Calculations on SiCl2(CH3)2(ads) → SiCl(CH3)2(ads) + Cl(ads) on the Cu(111) surface with RPBE//rev-vdW-DF2 (remark: not checked against measurements) yield a reaction energy (each species adsorbed separately) of 0.26 eV.
Calculations on Al(N(CH3)2)(CH3O)(ad) dissociation to Al(CH3O)(ad) + N(CH3)2(ad) over Al3Ta(110) (Al termination) with rev-vdW-DF2 (remark: this method puts whole depositions too far uphill) yield a reaction energy (each species adsorbed separately) of 0.47 eV.
With rev-vdW-DF2//r2SCAN+rVV10, we obtain for the reaction MoCl5 → MoCl4* + Cl* on Ru(0001), with a full layer of H in fcc hollows (1.01 nm² cell) (remark: not checked against measurements) a reaction energy (from the separated reactants to the adsorbed products, with the surface annealed) of -0.68 eV.
With rev-vdW-DF2, we obtain for the reaction CHCHC* + O* → CCHC* + OH* on the Rh(111) surface (remark: not checked against measurements) a reaction energy (each species adsorbed separately) of 0.52 eV.
Calculations on the reaction O-H* + Ru(cymene)(chd) → O-Ru(cymene)(chd·H)* (Ru(cymene)(chd) = (1,3-cyclohexadiene)(p-cymene)ruthenium) at a full inhibitor layer of acetic acid (bound by AcOH + OH* → C2H3O2* + H2O; 3.4 per nm²) on a-SiO2 with an OH site density of 4.1 sites/nm² (1.45 nm² cell) with HSE06-D3(BJ)//r2SCAN+rVV10 (remark: not checked against measurements; a spectator ligand has slipped on or left its metal; one patch of a glass that a learned potential made; the slab has a lower form) yield a reaction energy (from the separated reactants to the adsorbed products) of 1.28 eV.
With rev-vdW-DF2//r2SCAN+rVV10, we obtain for the reaction MoCl5 → MoCl4* + Cl* at a full inhibitor layer of butanethiol (bound by BuSH → C4H9* + S* + ½ H2; 2.7 per nm²), less one molecule per cell, on pristine W(110) (1.48 nm² cell) (remark: not checked against measurements) a reaction energy (from the separated reactants to the adsorbed products) of -5.29 eV.
Calculations on the reaction CN* → C* + N* on Si-terminated NiSi2(111) with rev-vdW-DF2 (remark: not checked against measurements) yield a reaction energy (each species adsorbed separately) of 1.98 eV.
Calculations on the surface reaction BOC(CF3)(CHC(CF3)(O))(ads) → hfac(ads) + B(ads) on Ir(111) (hfac: hexafluoroacetylacetonate) with RPBE//rev-vdW-DF2 (remark: not checked against measurements) yield a reaction energy (each species adsorbed separately) of 0.96 eV.
Calculations on CHC* → C2* + H* on Co/Si-terminated CoSi(100) with optB88-vdW//rev-vdW-DF2 (remark: not checked against measurements) yield a reaction energy (each species adsorbed separately) of 0.58 eV.
With HSE06-D3(BJ)//r2SCAN+rVV10, we obtain for the etch step (*Si)2(*SiH)SiH + HCl(g) → (*Si)2SiHCl + *SiH2 (HCl breaking the Si-Si dimer bond; doped with As; As in place of a subsurface Si, two bonds from the site) on silicon (100) surface in the 2×1 reconstruction with one hydrogen atom at each end of every dimer (1.18 nm² cell) (remark: not checked against measurements; a state is metallic, and so sensitive to the k-mesh; for very heavy doping, and the dopant's effect is uncertain by about 0.1 eV; its electronic state is in doubt) a reaction energy (from the separated reactants to the product) of -0.81 eV.
Calculations on the reaction MoCl5* + B* → MoCl4* + BCl* on the Mo(321) surface with RPBE//rev-vdW-DF2 (remark: this method puts whole depositions too far uphill) yield a reaction energy (each species adsorbed separately) of -0.48 eV.
With HSE06-D3(BJ)//r2SCAN+rVV10, we obtain for the reaction O-H* + O-ZnEt* → (O)2Zn* + C2H6 (later ligand exchange; following O-H* + ZnEt2 → O-ZnEt* + C2H6; the grafted Zn is bonded to two O of the surface) on amorphous InGaZnO4 with 6.9 OH per nm² (1.16 nm² cell) (remark: not checked against measurements; may be largely strain; one patch of a glass that a learned potential made) a reaction energy (to the separated products) of 1.26 eV, a reaction energy (to the adsorbed products, before desorption) of 0.90 eV and a desorption energy of the gaseous product of 0.36 eV.
With r2SCAN+rVV10, we obtain for the reaction O-H* + Ru(C6H6)(chd) → O-Ru(C6H6)(chd·H)* (Ru(C6H6)(chd) = (benzene)(1,3-cyclohexadiene)ruthenium) on amorphous WO3 with an OH density of 4.1 nm⁻², as a model of native W oxide (1.46 nm² cell) (remark: not checked against measurements; one patch of a glass that a learned potential made) a reaction energy (from the separated reactants to the adsorbed products) of -1.28 eV.
Calculations on the reaction N-H* + TiI4 → N-TiI3* + HI on amorphous Si3N4, surface groups: 4.3 NH2/nm² + 4.3 NH/nm² (1.16 nm² cell) with rev-vdW-DF2//r2SCAN+rVV10 (remark: not checked against measurements; its edge-sharing tetrahedra may be unusually reactive; one patch of a glass that a learned potential made; other bonds change too; the slab has a lower form) yield a reaction energy (from the separated reactants to the separated products) of -0.38 eV.
Calculations on the reaction Al(N(CH3)2)2(CH3)* → Al(N(CH3)2)(CH3)* + N(CH3)2* on Al-terminated Al3Ti(110) with rev-vdW-DF2 (remark: this method puts whole depositions too far uphill) yield a reaction energy (each species adsorbed separately) of -0.02 eV.
Calculations on the reaction Si-Si + H2O → Si-OH + H-Si of one molecule with one Si-Si bond in a-SiO_x with x = 1.5 (simulation cell: Si44O66) (at one 2.33 Å bond picked as typical, with the attacked Si bonded to 3 O and 1 Si, and the leaving Si to 1 O and 3 Si at angles of 104°, 108° and 114° to the bond) with PBE0-D3(BJ) on r2SCAN+rVV10 geometries (remark: the same calculation in r2SCAN+rVV10 missed its lab check on reaction energies; the glass is a bond-switching model) yield a reaction energy (from the free gas and the empty glass, negative if favourable) of -0.44 eV.
With optB88-vdW//rev-vdW-DF2, we obtain for the reaction Co(tmeda)* → Co* + tmeda* on Si-terminated CoSi2(111) precovered with 16.1 Si per nm² (1.12 nm² cell, tmeda: tetramethylethylenediamine) (remark: this method puts whole depositions too far uphill) a reaction energy (each species adsorbed separately) of 0.75 eV.
With optB88-vdW//rev-vdW-DF2, we obtain for the reaction ScCpCl* → Sc(Cp)* + Cl* on Al/Sc-terminated Al3Sc(111) (remark: this method puts whole depositions too far uphill) a reaction energy (each species adsorbed separately) of 0.76 eV.
Calculations on the reaction ZrCl4 → ZrCl3* + Cl* on clean TiN(100) surface (1.16 nm² cell) with rev-vdW-DF2//r2SCAN+rVV10 (remark: not checked against measurements) yield a reaction energy (from the separated reactants to the adsorbed products) of -2.03 eV.
Calculations on the reaction [C2H5O]* + MoO2Cl2 → Cl* + [C2H5O]MoO2Cl at a full inhibitor layer of ethanol (bound by EtOH → C2H5O* + ½ H2; 5.4 per nm²) on pristine Co(0001) (1.47 nm² cell) with r2SCAN+rVV10 (remark: not checked against measurements) yield a reaction energy (from the separated reactants to the adsorbed products) of -2.07 eV.
With r2SCAN+rVV10, we obtain for the etch step H(g) → H (on its neighbour Ge), with the surface's Ge-Ge parted (the first reaction of H• near the Ge-Ge back bond of (*Ge)2GeH2; once the site has reacted with 1 H2) on Si0.5Ge0.5(100)-(2×1), with one H on each dimer atom (1.22 nm² cell) (remark: not checked against measurements; one random arrangement of the alloy) a reaction energy (from the separated reactants to the product) of -0.87 eV.
Calculations on the reaction C4H9S* + H* → BuSH at a full inhibitor layer of butanethiol (bound by BuSH + OH* → C4H9S* + H2O; 2.7 per nm²) on a-TiO2 with an OH site density of 4.1 sites/nm² (1.46 nm² cell) with ωB97M-V//r2SCAN+rVV10 (remark: r2SCAN+rVV10 missed its lab check on layers' densities and losses; one patch of a glass that a learned potential made; the reference surface relaxed to a lower form) yield a reaction energy (to the adsorbed products) of -0.27 eV, a reaction energy (to the separated products) of 0.78 eV and a desorption energy of the gaseous product of 1.04 eV.
With rev-vdW-DF2, we obtain for the elementary step CH3NH* + * → CH2NH* + H* on NbSi2(10-12) with Si termination (remark: not checked against measurements) a reaction energy (each species adsorbed separately) of 0.46 eV.
With HSE06-D3(BJ)//r2SCAN+rVV10, we obtain for the reaction O-H* + Hf(OiPr)4 → O-Hf(OiPr)3* + iPrOH (Hf(OiPr)4 = tetraisopropoxohafnium) on amorphous MoO3 with 4.1 OH per nm² (a model of molybdenum's native oxide) (1.46 nm² cell) (remark: not checked against measurements; one patch of a glass that a learned potential made) a reaction energy (from the separated reactants to the adsorbed products) of -1.79 eV, a reaction energy (from the separated reactants to the separated products) of -0.85 eV and a desorption energy of the gaseous product of 0.94 eV.